Computed values

β-Si3N4(10-10) with 4.5 NH2 and 4.5 NH per nm², recoil ejection of Si(NH2) from the surface, kick along the outward normal to the group Si(NH2) as a whole, which has 3 Si-N bonds to the surface and whose Si lies 2.23 Å below the highest atom, 1.32 nm² cell at 0 K, one trajectory after a recoil of 18.95 eV | r2SCAN molecular dynamics | largest displacement of any substrate atom when the Si(NH2) fragment breaks free of the surface 1.25 Å
α-quartz SiO2(0001) with 9.7 geminal silanols per nm², then modified (added HCl: 4.2 per nm²), recoil ejection of H3O from the surface, kick along the outward normal to the group H3O as a whole, which has no covalent bonds to the surface and whose O is outermost, 1.44 nm² cell at 0 K, one trajectory after a recoil of 7.099 eV | r2SCAN molecular dynamics | largest displacement of any substrate atom when the H3O fragment breaks free of the surface 0.14 Å
Si(100)-(2×1), with one H on each dimer atom, then modified (H replaced by F: 1.7 per nm²), recoil ejection of SiF from the surface, kick along the outward normal to the group SiF as a whole, which has 3 Si-Si bonds to the surface and whose Si lies 1.51 Å below the highest atom, 1.18 nm² cell at 0 K, one trajectory after a recoil of 8.683 eV | r2SCAN molecular dynamics | largest displacement of any substrate atom when the SiF fragment breaks free of the surface 1.07 Å
amorphous HfO2 with 6.7 OH per nm², recoil ejection of OH from the surface, 1.19 nm² cell, 0 K, one simulation of a 6.675 eV kick along the outward normal to the whole OH unit, which is anchored by 1 O-Hf bond and whose O sits 0.54 Å below the top atom | r2SCAN molecular dynamics (remark: a learned potential made the glass) | largest displacement of any substrate atom when the OH fragment breaks free of the surface 0.37 Å